Computed values

Ba₂GaIr₂Sn₃ [No. 8] / r2SCAN / V_zz(Ga): 11.1 ×10²¹ V/m² / EFG asymmetry (Ga): 0.03 / unsigned quadrupole coupling constant (QCC) of Ga: 46.1 MHz / max. NQR freq. (Ga): 23.0 MHz
Ti₅Zn₂ [No. 12] / r2SCAN / V_zz(Zn): 2.01 ×10²¹ V/m² / EFG asymmetry (Zn): 0.55 / unsigned quadrupole coupling constant (QCC) of Zn: 5.92 MHz / max. NQR freq. (Zn): 1.69 MHz
In₃La₃Pt₂Rh [No. 189] / r2SCAN / V_zz(La): 3.63 ×10²¹ V/m² / EFG asymmetry (La): 0.82 / unsigned quadrupole coupling constant (QCC) of La: 18.1 MHz / max. NQR freq. (La): 3.60 MHz / V_zz(Rh): 3.99 ×10²¹ V/m² / EFG asymmetry (Rh): 0.00
Au₅Ca₄Zn₂ [No. 10] / r2SCAN / V_zz(Zn): 5.76 ×10²¹ V/m² / EFG asymmetry (Zn): 0.21 / unsigned quadrupole coupling constant (QCC) of Zn: 17.0 MHz / max. NQR freq. (Zn): 5.06 MHz